| Formula | Symmetry | Method | Result |
|---|---|---|---|
| InNb2B3 | Cmcm | r²SCAN | volume 12.7 Å^3/atom |
| SrCaO2 | R-3m | r²SCAN | calculated band gap 3.90 eV |
| Zn2NH2F3 | Amm2 | r²SCAN | volume 10.8 Å^3/atom |
| Pt10Au3Zn3 | P4/mmm | r²SCAN | calculated band gap 0.00 eV |
| AlCaGeN3 | P21 | G0W0@r²SCAN | calculated E_g (G0W0) 5.07 eV |
| Mg5GdSr5LiO12 | P21/m | r²SCAN | shear modulus G 67 GPa; Young's modulus E 168 GPa |
| AlInMgAs2Te | Cc | r²SCAN+rVV10 | formation enthalpy -0.60 eV/atom |
| Lu7TlGe4O20 | Pc | r²SCAN | net magnetization 0.00 μ_B/atom |